First-principles data

[PBEsol ΔSCF on r2SCAN+rVV10 geometries] bare, unpassivated (110) NiAl, O atom (bonded to H and C) of intact adsorbed EtCOOH, coverage 1.08 × 10¹⁴ cm⁻² (remark: not checked against measurements): core-level O 1s binding-energy shift (relative to O bonded to H and C in gaseous EtCOOH, after adding the adsorbate-free surface's work function) = -1.59 eV